DFT results

Calculations on a sheet of 2H-NbS2 (P63/mmc) (3 layers) with PBE+D3(BJ) yield an average nearest-neighbor distance of 2.467 Å, a thickness t measured between outermost atomic centres of 15.11 Å and an average spacing between neighboring layers of 5.987 Å.

Calculations on rhombohedral Al<sub>4</sub>P<sub>3</sub>As (11-20) (No. 160) (film 3.9 angstroms in thickness) with DFT (PBE) yield an average nearest-neighbor distance of 2.320 Å, a z<sub>max</sub> − z<sub>min</sub> of the slab's atomic positions of 2.630 Å and a shortest interatomic distance of 2.300 Å.

With DFT (PBEsol), we obtain for the (11-20) surface of WC-type NbN (P-6m2) (5.9 Å film) an average nearest-neighbor distance of 2.102 Å, a z<sub>max</sub> − z<sub>min</sub> of the slab's atomic positions of 4.200 Å and a shortest interatomic distance of 2.042 Å.

With DFT (PBEsol), we obtain for the (110) surface of ZrPtSi (F-43m) (4.3 Å film) an average nearest-neighbor distance of 2.466 Å, a z<sub>max</sub> − z<sub>min</sub> of the slab's atomic positions of 2.386 Å and a shortest interatomic distance of 2.421 Å.

With PBE+D3(BJ), we obtain for a sheet of SnSSe (Cm) (2 layers) an average nearest-neighbor distance of 2.637 Å, a thickness t measured between outermost atomic centres of 9.198 Å and an average spacing between neighboring layers of 5.948 Å.

With PBE+D3(BJ), we obtain for a sheet of monoclinic HfPtSSe<sub>3</sub> (No. 8) (N = 4 layers) an average nearest-neighbor distance of 2.515 Å, a thickness t measured between outermost atomic centres of 21.02 Å and an average spacing between neighboring layers of 5.907 Å.

Calculations on the (010) surface of Hg2Zn3SeTe4 (Imm2) (6.5 Å film) with DFT-LDA yield an average nearest-neighbor distance of 2.585 Å, a z<sub>max</sub> − z<sub>min</sub> of the slab's atomic positions of 4.948 Å and a shortest interatomic distance of 2.436 Å.

Calculations on monoclinic Cu<sub>2</sub>SnS<sub>3</sub> (010) (No. 9) (film 5.7 angstroms in thickness) with DFT (PBEsol) yield an average nearest-neighbor distance of 2.269 Å, a z<sub>max</sub> − z<sub>min</sub> of the slab's atomic positions of 4.162 Å and a shortest interatomic distance of 2.215 Å.

With DFT (PBEsol), we obtain for a (100) film of SrSnP (about 9 Å thick (on the ordered crystal's own axes), with Cd for the outermost Sn) an average nearest-neighbor distance of 2.593 Å, a thickness t measured between outermost atomic centres of 6.540 Å and a nearest-neighbour separation between a substitutional atom and the host film of 2.416 Å.

With DFT (PBE), we obtain for the (001) surface of α-cristobalite SiO2 (P41212) (8.9 Å film) an average nearest-neighbor distance of 1.596 Å, a z<sub>max</sub> − z<sub>min</sub> of the slab's atomic positions of 8.129 Å and a shortest interatomic distance of 1.527 Å.

Calculations on orthorhombic Hf<sub>2</sub>ZrCN<sub>2</sub> (010) (No. 44) (film 9.2 angstroms in thickness) with DFT (PBE) yield an average nearest-neighbor distance of 2.197 Å, a z<sub>max</sub> − z<sub>min</sub> of the slab's atomic positions of 6.982 Å and a shortest interatomic distance of 2.101 Å.

With DFT (PBEsol), we obtain for the (101) surface of rutile GeO2 (P42/mnm) (7.3 Å film) an average nearest-neighbor distance of 1.806 Å, a z<sub>max</sub> − z<sub>min</sub> of the slab's atomic positions of 6.714 Å and a shortest interatomic distance of 1.771 Å.

With DFT (PBE), we obtain for the (010) surface of GeSi2N4 (P21/m) (7.5 Å film) an average nearest-neighbor distance of 1.716 Å, a z<sub>max</sub> − z<sub>min</sub> of the slab's atomic positions of 6.548 Å and a shortest interatomic distance of 1.613 Å.

With DFT (PBEsol), we obtain for rhombohedral PtCoOSe (11-20) (No. 160) (film 4.6 angstroms in thickness) an average nearest-neighbor distance of 1.995 Å, a z<sub>max</sub> − z<sub>min</sub> of the slab's atomic positions of 3.664 Å and a shortest interatomic distance of 1.848 Å.

Calculations on hcp Al (11-20) (film 21.5 angstroms in thickness) with DFT (PBE) yield an average nearest-neighbor distance of 2.804 Å, a z<sub>max</sub> − z<sub>min</sub> of the slab's atomic positions of 19.74 Å and a shortest interatomic distance of 2.750 Å.

Calculations on orthorhombic TaNbAsP (100) (No. 44) (film 8.4 angstroms in thickness) with DFT (PBEsol) yield an average nearest-neighbor distance of 2.481 Å, a z<sub>max</sub> − z<sub>min</sub> of the slab's atomic positions of 6.997 Å and a shortest interatomic distance of 2.348 Å.

With DFT (PBE), we obtain for the (11-20) surface of Si2CGe (R3m) (3.5 Å film) an average nearest-neighbor distance of 1.944 Å, a z<sub>max</sub> − z<sub>min</sub> of the slab's atomic positions of 2.959 Å and a shortest interatomic distance of 1.783 Å.

With DFT (PBEsol), we obtain for tetragonal zircon BiVO<sub>4</sub> (110) (No. 141) (film 10.3 angstroms in thickness) an average nearest-neighbor distance of 1.807 Å, a z<sub>max</sub> − z<sub>min</sub> of the slab's atomic positions of 9.657 Å and a shortest interatomic distance of 1.666 Å.

Calculations on the (010) surface of Ti2NbN3 (Immm) (8.6 Å film) with DFT (PBE) yield an average nearest-neighbor distance of 2.088 Å, a z<sub>max</sub> − z<sub>min</sub> of the slab's atomic positions of 6.641 Å and a shortest interatomic distance of 2.035 Å.

With DFT (PBE), we obtain for tetragonal IrO<sub>2</sub> (100) (No. 136) (film 11.3 angstroms in thickness) an average nearest-neighbor distance of 1.968 Å, a z<sub>max</sub> − z<sub>min</sub> of the slab's atomic positions of 11.00 Å and a shortest interatomic distance of 1.954 Å.

Calculations on a sheet of rhombohedral CrCl<sub>3</sub> (N = 2 layers) with rev-vdW-DF2 yield an average nearest-neighbor distance of 2.342 Å, a thickness t measured between outermost atomic centres of 8.419 Å and an average spacing between neighboring layers of 5.752 Å.

With DFT (PBEsol), we obtain for tetragonal MnFe (110) (No. 123) (film 3.4 angstroms in thickness) (remark: doubtful) an average nearest-neighbor distance of 2.232 Å, a z<sub>max</sub> − z<sub>min</sub> of the slab's atomic positions of 1.495 Å and a shortest interatomic distance of 2.214 Å.

Calculations on tetragonal Na<sub>3</sub>In (100) (No. 139) (film 9.7 angstroms in thickness) with DFT (PBEsol) yield an average nearest-neighbor distance of 3.244 Å, a z<sub>max</sub> − z<sub>min</sub> of the slab's atomic positions of 7.700 Å and a shortest interatomic distance of 3.191 Å.

With DFT-LDA, we obtain for hexagonal MoP (10-10) (No. 194) (film 8.3 angstroms in thickness) an average nearest-neighbor distance of 2.360 Å, a z<sub>max</sub> − z<sub>min</sub> of the slab's atomic positions of 7.403 Å and a shortest interatomic distance of 2.293 Å.

With DFT (PBEsol), we obtain for tetragonal Ga<sub>2</sub>AlPAs<sub>2</sub> (100) (No. 119) (film 4.0 angstroms in thickness) an average nearest-neighbor distance of 2.348 Å, a z<sub>max</sub> − z<sub>min</sub> of the slab's atomic positions of 3.264 Å and a shortest interatomic distance of 2.279 Å.

With DFT (PBEsol), we obtain for trigonal InGaAlAs<sub>3</sub> (11-20) (No. 156) (film 8.2 angstroms in thickness) an average nearest-neighbor distance of 2.475 Å, a z<sub>max</sub> − z<sub>min</sub> of the slab's atomic positions of 7.081 Å and a shortest interatomic distance of 2.437 Å.

Calculations on the (110) surface of LiIrGa2 (Fm-3m) (8.5 Å film) with r2SCAN meta-GGA yield an average nearest-neighbor distance of 2.552 Å, a z<sub>max</sub> − z<sub>min</sub> of the slab's atomic positions of 6.903 Å and a shortest interatomic distance of 2.495 Å.

With DFT (PBEsol), we obtain for MnP-type NiGe (100) (film 10.7 angstroms in thickness) an average nearest-neighbor distance of 2.343 Å, a z<sub>max</sub> − z<sub>min</sub> of the slab's atomic positions of 9.903 Å and a shortest interatomic distance of 2.307 Å.

Calculations on hexagonal TaGe<sub>2</sub> (0001) (No. 180) (film 13.6 angstroms in thickness) with DFT (PBE) yield an average nearest-neighbor distance of 2.626 Å, a z<sub>max</sub> − z<sub>min</sub> of the slab's atomic positions of 11.81 Å and a shortest interatomic distance of 2.569 Å.

Calculations on orthorhombic ZrTi<sub>4</sub>N<sub>5</sub> (001) (No. 71) (film 15.3 angstroms in thickness) with DFT (PBE) yield an average nearest-neighbor distance of 2.083 Å, a z<sub>max</sub> − z<sub>min</sub> of the slab's atomic positions of 13.73 Å and a shortest interatomic distance of 1.989 Å.

Calculations on the (100) surface of Zn6TeS2Se3 (C2) (11.9 Å film) with DFT (PBEsol) yield an average nearest-neighbor distance of 2.353 Å, a z<sub>max</sub> − z<sub>min</sub> of the slab's atomic positions of 10.39 Å and a shortest interatomic distance of 2.266 Å.

With DFT (PBE), we obtain for cubic Cs<sub>2</sub>TaCl<sub>6</sub> (111) (No. 225) (film 6.1 angstroms in thickness) an average nearest-neighbor distance of 2.693 Å, a z<sub>max</sub> − z<sub>min</sub> of the slab's atomic positions of 2.794 Å and a shortest interatomic distance of 2.428 Å.